Formula & Case & Theory & Remark & Work function [eV] \\
\hline
PtSSe & Sb_Se center (site 2 of 3) in a sheet, 1 in 9 & r2SCAN+D3(BJ) & doubtful & 5.49 \\